First-principles data

[r2SCAN ΔSCF on r2SCAN+rVV10 geometries] amorphous InGaZnO₄ with 6.9 OH groups/nm², surface In atom (bonded to 4 O, and to 2 F of the adsorbate; 1.3 Å below the adsorbate-free surface's top heavy atom) beside intact adsorbed WF6, coverage = 0.86/nm2 (remark: its lab check passed, but had no case like this; one small patch, and a learned potential made the glass; the surface is metastable, as it has a lower form; its calibration, in a metal, may not carry over; a bond of the surface opens): core-level In 3d5/2 binding energy (from the vacuum level of the adsorbate-free surface, calibrated to one measured line) = 449.77 eV
[r2SCAN ΔSCF on r2SCAN+rVV10 geometries] fluorinated cubic In₂O₃(111) (bixbyite structure, θ_F = 10.1 nm⁻²), surface In atom (bonded to 4 F and 3 O; 2.1 Å below the surface's top heavy atom) (remark: its lab check passed, but had no case like this; one of several forms of this termination; its calibration, in a metal, may not carry over): core-level In 3d5/2 binding energy (from the vacuum level, calibrated to one measured line) = 451.57 eV